Compound  Symmetry  System  Functional  Mean atomic volume [Å³/atom]
GaAlSe3  Cm  -  MACE-MPA-0 (machine-learned potential)  23.2
tetragonal Cd7Pb  P4/mmm  -  GGA-PBEsol  22.4
trigonal AsCs3I9Sb  P3m1  -  TPSS  48.2
GeSi3O8  C2/m  +1.5% biaxial strain in the (010) plane  PET-MAD-S 1.6 (machine-learned potential)  8.3